Simulation summary

compound	space group	functional	birefringence (extraordinary less ordinary index)
cubic MgZn3Te4	P-43m, No. 215	PBE	0.000
Al4AsSb3	P-43m	PBEsol	0.000
vacancy-ordered double perovskite Rb2PdCl6	Fm-3m, No. 225	PBEsol	0.000
cubic Al4As3P	P-43m, No. 215	LDA	0.000
cubic AlB3As4	P-43m, No. 215	PBE	0.000